Computed values

cubic yttrium sesquioxide, substitutional Si on the Y site complexed with substitutional Al on the Y site (Si_Y–Al_Y), minimum-energy configuration at every charge state by DD-r²SCAN (remark: not checked against measurements) => relaxation volume of the defect with charge +1, electron chemical potential at the VBM -26.2 Å^3, relaxation volume in charge state +1 with the Fermi level at the conduction band minimum -21.6 Å^3, lower bound over defect orientations of the formation energy change per unit tensile biaxial strain in the (001) plane, charge +1, Fermi level at VBM 195 meV/%, max. slope of formation energy vs. (001) biaxial tensile strain across orientational variants of the defect, q = +1, E_F = VBM 370 meV/%, strain sensitivity of the defect formation energy under [110] uniaxial tensile stress, signed minimum over orientations (q = +1, Fermi level at VBM) 24 meV/%, maximum strain derivative of the defect formation energy over orientations, uniaxial tension along [110], charge state +1, Fermi level at the VBM 198 meV/%
gaseous SiI(OMe)3, name: iodotrimethoxysilane by binary-encounter-Bethe (BEB) theory on G0W0 levels//ωB97X-D3(BJ) (remark: not checked against measurements) => electron impact energy at maximum σ_ion 74 eV
otherwise clean InN(101̄0) surface, reaction CH3* + H* → CH4(g) (recombinative desorption) at two bonded surface atoms (In-CH3 and N-H), 1.61 nm² supercell by HSE06-D3(BJ)//r²SCAN+rVV10 (remark: r2SCAN+rVV10 missed its lab check on barriers) => forward reaction barrier, E_a,fwd 2.44 eV, E_b,rev referenced to the adsorbed products 1.00 eV
Si₂₈B₂₄N₅₄C₈H₁₀ model of amorphous SiBCN with 8 at.% hydrogen, one NO molecule, at one cell's bottleneck, in a ring of 8 Si, 3 B and 11 N atoms, centred 1.95 Å from the nearest atom of the undisturbed glass, closest contact O to H 2.00 Å by transition-state theory on r²SCAN+rVV10 (remark: not checked against measurements; the glass is a bond-switching model; the search can miss sites where the gas takes an electron or reacts; for the intact gas, which may also react with the glass; uncertain by an order of magnitude or more; a real film may be far more permeable) => log_10 of the 200 °C dilute-gas permeability through that cell, expressed in mol s⁻¹ m⁻¹ Pa⁻¹ -23.4, log_10 of the 400 °C dilute-gas permeability through that cell, expressed in mol s⁻¹ m⁻¹ Pa⁻¹ -21.1
vapor-phase conversion of CuI and N₂O to CuOI and N₂ via oxygen transfer by PBE0-D3(BJ)//ωB97X-D3(BJ) (remark: the same calculation in ωB97M-V missed its lab check on transition metals' reaction enthalpies) => 298 K reaction enthalpy 7.9 kJ mol⁻¹
CH₂ on the dmpd-covered Ru(0001) surface (1.3 dmpd nm⁻²), 1.59 nm² cell, dmpd: 2,4-dimethylpentadienyl by r²SCAN+rVV10//rev-vdW-DF2 (remark: the same calculation in rev-vdW-DF2 missed its lab check on clean surfaces; the clean surface's cell may differ in width) => ΔE_ads relative to the clean surface (positive = weaker adsorption) 0.06 eV
carbon on the oxygen site near the interface of a-HfO₂ on a-InGaZnO₄, 0.9 Å into the a-InGaZnO₄ from interface 1 by TASK (remark: one site in one model; one charge is only metastable; includes a wider rearrangement of the stack; the same calculation in HSE06 missed its lab check) => Fermi level above the amorphous InGaZnO₄ VBM at which charge states +4 and +3 have equal formation energy 3.73 eV, Fermi level above the amorphous InGaZnO₄ VBM at which charge states +2 and +1 have equal formation energy 3.56 eV
solid Pd(C8H11O2)2 (C8H11O2 has SMILES CC(=O)C1=C([O-])CCCC1), molecular crystal of Pbca symmetry, primitive cell containing 4 formula units by PBE0-D4//rev-vdW-DF2 (remark: the same calculation in rev-vdW-DF2 missed its lab check on differences between like compounds; melting and decomposition are ignored; this method overstates metal-organics' vapor pressures, on average over tenfold) => log10 of the vapor pressure in Pa at 25 °C -7.8, log10 of the vapor pressure in Pa at 225 °C 2.4, log10 of the vapor pressure in Pa at 275 °C 3.8, log10 of the vapor pressure in Pa at 325 °C 4.9, sublimation point at 1 Torr 489 K
monoclinic hafnium(IV) oxide in P2₁/c, vacant O site complexed with substitutional C on the O site (Va_O–C_O), O sites: CN = 4 to Hf, d_avg = 2.20 Å, and CN = 3 to Hf, d_avg = 2.08 Å, M = 0 μB (q = +2), 1 μB (q = +1), metastable at q = +2 by HISS (remark: one charge is never the lowest (negative U); a lower electronic state was found; one vibration describes it poorly; the host also self-traps holes; such values missed their lab check) => FWHM at 0 K of the luminescence from hole capture by a centre of charge +1 0.44 eV
added nickel atom in densified amorphous SiO₂, charge state q = +3, lowest-energy site per supercell, averaged over supercells by r²SCAN (remark: this method missed its lab check; the glass is a bond-switching model; charge or spin leaves the guest in some cells; an electronic state is unsure) => separation of the nickel atom from its closest neighbor 1.98 Å
the fourth transition state in the aqueous cleavage of the Si-N bond of SiF2-NH in the ring SiF2NH(SiH2NH) (a cluster model of silicon nitride) by H3PO4, 3 further explicit waters, etchant at 1 mol/L, associative path; at this point: Si-O forms by B3LYP-D4/C-PCM => Si-N bond distance (bond to the leaving group) 2.019 Å, unsigned wavenumber of the imaginary mode 79 cm⁻¹, bond-forming Si–O distance 2.812 Å, angle between the forming bond and the leaving-group bond 68 degrees
N vacancy with added OH near the interface of Al2O3 on GaN(0001), 1.5 Å into the GaN from its (0001) gallium-face interface with Al₂O₃ (interface 1) by r²SCAN (remark: one site in one model; the defect moves or rebonds away from this site; includes a wider rearrangement of the stack; the passivant doesn't stay bonded at the defect; not checked against measurements) => BE relative to a free OH radical (positive = bound), charge state +2 initial and final 4.28 eV, OH-radical binding energy, positive if bound, Fermi level at the gap center of GaN 3.49 eV, ΔE_b (positive if bound) relative to a free OH radical for E_F = E_CBM(GaN) 4.08 eV
reaction Rh(EtCp)(cod)* + O* → Rh(cyclo[CH2CH2CHCHCH2CHCHCH])(EtCp)* + OH* on Rh(111) precovered with 7.6 O per nm², 1.57 nm² cell, cod: 1,5-cyclooctadiene by optB88-vdW//rev-vdW-DF2 (remark: the same calculation in rev-vdW-DF2 missed its lab check on clean surfaces' barriers; the layer has a lower arrangement that the search missed; the layer rearranges into a higher form than its reference, and a lower one may exist; the search may have missed a lower arrangement of the layer; it binds differently on the clean surface; the clean surface's cell may differ in width) => transition-state destabilisation relative to the clean surface, both energies referenced to the gas (positive = less stable) 0.34 eV
amorphous In-Ga mixed oxide with a molar In-to-Ga ratio of 1:2, O atom (bonded to 3 Ga; 3.79 Å from the defect) at interstitial H (charge -1; as H on metal; nearest metals Ga at 1.8 Å, In at 2.0 Å, In at 2.1 Å, Ga at 3.0 Å and Ga at 3.6 Å) by r²SCAN (remark: not checked against measurements; a learned potential made the glass; usually not the lowest form at this charge; without the cell's charged background, about 0.2 eV higher per unit of positive charge; with the core hole its sign may differ) => O 1s BE shift (initial state only) vs. mean O BE of the defect-free film 0.31 eV, initial-state ΔBE(O 1s) vs. the same atom without the defect 0.07 eV
zincblende Si₀.₅Ge₀.₅ in F4̄3m, vacant Si site complexed with substitutional B on the Si site (Va_Si–B_Si), chemically ordered alloy, total spin moment of 2 μ_B in the -1 charge state and 1 μ_B in the -2 charge state by DD-r²SCAN (remark: the spin is unsure; the pair isn't bound at some charges; from an extrapolated curve; such barriers missed their lab check, and real ones can be far lower) => E_b,n (classical, CC diagram, q = -1 before capture) 0.09 eV
InAlP2 in P-4m2, interstitial Cl by HSE (remark: a lower state may be missing; a charge may not be stable; this method missed its lab check on levels) => ZPL (h⁺ capture at q = -1) 1.36 eV, relaxation energy for hole capture in charge state -1 1.15 eV
free-standing 2H-MoS₂ monolayer with Re at the Mo site by dielectric-dependent range-separated hybrid r²SCAN (remark: a charge is only barely stable; such values missed their lab check) => (0/-) acceptor level below the conduction band 0.06 eV
amorphous In-Zn mixed oxide with a molar In-to-Zn ratio of 1:1, O atom (bonded to 2 In and 2 Zn; 3.79 Å from the defect) at an O vacancy holding one H (charge -1; as H on metal; the missing O was bonded to 3 In; nearest metals In at 2.1 Å, In at 2.2 Å, In at 2.3 Å, Zn at 3.1 Å and Zn at 3.2 Å) by LAK on r²SCAN geometries (remark: such values missed their lab check; a learned potential made the glass; it may ionize in a larger cell; metals trap two of the electrons, and in HSE06 such forms are almost never as stable as charge +1) => C_Q(¹⁷O) -1.45 MHz
homogeneous gas-phase protolytic reaction between SiH(CH₃)₃ and CH₃SH producing SiH(CH₃)₂(SCH₃) and CH₄ by ωB97M-V//ωB97X-D3(BJ) => κ_Eck at 100 °C for the highest-lying TS 2.3, κ_Eck at 200 °C for the highest-lying TS 1.6, κ_Eck at 300 °C for the highest-lying TS 1.4, κ_Eck at 400 °C for the highest-lying TS 1.3
hydroxylated alpha-Al₂O₃ (0001) carrying 15.3 × 10¹⁴ bridging OH/cm², band of the antisymmetric C-H stretch of CH2 bonded to two C (mixed with the symmetric C-H stretch of CH3 bonded to C; one mode per cell) at the reacting site after the step O-H* + Ru(EtCp)2 → O-Ru(EtCp)* + EtCpH, 1.4 nm² surface cell by rev-vdW-DF2 (remark: not checked against measurements; the product may have lower forms) => IR band intensity per simulation cell (electric field along the surface normal) 19 km/mol
loss of one H⁺ and 2 H₂O from [Sc(C₄H₅O₆)(H₂O)₆]²⁺ to give [Sc(C₄H₄O₆)(H₂O)₄]⁺ in aqueous solution, ligand, in any protonation state: L-tartrate by PBE0-D3(BJ)/SMD//B3LYP-D4 with no outer waters and a literature proton hydration energy (remark: the same calculation in ωB97M-V/SMD missed its lab check; the method's mean absolute error on like measurements is 4.1 log units) => dissociation constant (pKa, 25 °C) -5.6
amorphous In-Ga-Zn oxide (In:Ga:Zn = 2:3:1), H atom (neighbours Ga at 1.62 Å (which has 4 O), In at 2.07 Å (6 O); nearest O at 2.35 and 2.58 Å) at an O vacancy with one H 3.4 Å away (charge 0; as H on metal; the missing O was bonded to 2 In and 2 Ga; the metals nearest to the vacant site are In at 2.2 Å, In at 2.3 Å, Zn at 2.4 Å, In at 2.7 Å and Ga at 3.2 Å) by LAK on r²SCAN geometries (remark: a learned potential made the glass; this form is never the stable one in HSE06) => s-orbital spin population in the atom's PAW sphere 0.001 electrons
PdSi (palladium monosilicide) in Pnma, free-standing 0.64 nm diameter [100] nanowire, modeled as a periodic Pd₆Si₆ cell of 12 atoms by PBEsol on rescaled r²SCAN geometries => Fermi-level density of states D(E_F) after broadening (E_F lying in the energy gap) 0.579 states/(eV atom)
AlAs (aluminium arsenide) in F4̄3m, shear plane (111), shear direction [112̄], isotropic tension held at 2 GPa, remaining stresses relaxed, with the hydrostatically expanded crystal as the stress and strain reference by r²SCAN => ε_⊥ (normal to the slip plane) at shear strain γ = 21% -0.2 %, ε_⊥ (normal to the slip plane) at shear strain γ = 24.5% -0.4 %, ε_⊥ (normal to the slip plane) at shear strain γ = 28% -0.7 %, ε_⊥ (normal to the slip plane) at shear strain γ = 31.5% -1.0 %, ε_⊥ (normal to the slip plane) at shear strain γ = 35% -1.3 %, ε_⊥ (normal to the slip plane) at shear strain γ = 38.5% -1.7 %
4H-carborundum in P6₃mc, Si antisite on the C site complexed with substitutional Al on the Si site (Si_C–Al_Si), 4H polytype, charge 0, spin 1/2, on the quasi-cubic site of C and the quasi-cubic site of Si, about C3v symmetry, nucleus: C with 4 Si at 1.87 to 1.89 Å, 5.86 Å from the atom with the most spin, mean of 6 alike by r²SCAN on HSE06 geometries => atomic spin population (Voronoi partitioning) 0.005 electrons
nitrogen on the oxygen site near the interface of a-Al₂O₃ on a-InGaZnO₄, 0.6 Å into the amorphous InGaZnO4 from interface 2, at a site bonded to 1 Al + 1 Ga + 1 In, Fermi level at the VBM of amorphous InGaZnO4, against N2 molecules and O2 molecules by HSE (remark: one site in one model; includes a wider rearrangement of the stack; not converged with the cell's size; an unsure charge correction; its depth differs with its charge; not checked against measurements) => E_f (q = +5) -4.25 eV, E_f (q = +4) -2.30 eV
fluorinated monoclinic HfO₂(1̄11) surface at a F coverage of 18.3 nm⁻², reaction Hf* + 4 F* + iPrOH(g) → Hf vacancy + HfF3(OiPr)(g) + HF(g) at a top Hf atom (originally bonded to 6 F; already out on the surface, 6.3 Å from its lattice site), 1.31 nm² cell of a rebuilt version of the surface by HSE06-D3(BJ)//r²SCAN+rVV10 (remark: r2SCAN+rVV10 missed its lab check on which materials etch; the surface has many rebuilt forms, and lower ones may exist; the surface is metastable, as it has a lower form) => overall reaction energy per removed atom 2.74 eV
amorphous In-Zn oxide (In:Zn = 2:1), In atom (bonded to 6 O; 3.57 Å from the defect) at an O vacancy (charge +2; the missing O was bonded to 2 In and 1 Zn; nearest metals Zn at 1.5 Å, In at 2.1 Å, Zn at 2.7 Å, In at 2.9 Å and Zn at 3.1 Å) by HSE06 on r²SCAN geometries (remark: such values missed their lab check, which had only other elements; a learned potential made the glass) => ¹¹⁵In C_Q -157 MHz
a Si vacancy near the interface of SiO2 on 4H-SiC(11-20), 6.8 Å into the 4H-SiC from interface 1, at a site bonded to 4 C by HISS (remark: one site in one model; the defect moves or rebonds away from this site; the same calculation in HSE06 missed its lab check) => effective electron correlation energy, U_eff, of the defect in charge state +1 1.03 eV, effective electron correlation energy, U_eff, of the defect in charge state 0 -0.25 eV, effective electron correlation energy, U_eff, of the defect in charge state -1 0.80 eV
clean RuAl(110), ordered monolayer of the thiol C8H18S (R-SH → RS* + ½ H2, R = octyl) by BEEF-vdW on rev-vdW-DF2 geometries (remark: not checked against measurements; r2SCAN+rVV10's magnetism here may be an artefact; a small difference, which magnifies errors) => ΔE_rxn per additional molecule for a coverage change from 3.19 to 3.99 nm⁻² (exothermic if negative) -2.5 eV, ΔE_rxn per additional molecule for a coverage change from 3.99 to 5.32 nm⁻² (exothermic if negative) -1.4 eV
bare (010) β-Ga₂O₃, surface O atom (bonded to 2 Ga, and to Zn of the adsorbate; 0.4 Å above the adsorbate-free surface's top heavy atom) beside reacted ZnEt2 (split into C2H5Zn (on Ga and O) and C2H5 (on Ga)), adsorbate coverage of 0.73 per nm² by r²SCAN+rVV10 (remark: the surface is metastable, as it has a lower form; other products may be lower) => d_min(O–Ga) 1.86 Å, longest O-Ga bond distance 1.88 Å, r(O_surf–Zn_ads) 1.95 Å
SiMe3(NHSiMe3) adsorbed on bare TiN(111), ending in Ti, coverage 0.68 × 10¹⁴ cm⁻², molecular state by rev-vdW-DF2 (remark: the same calculation in r2SCAN+rVV10 missed its lab check; at best metastable, as a reacted form is lower in r2SCAN+rVV10) => electronic adsorption energy ΔE_ads, exothermic negative -1.03 eV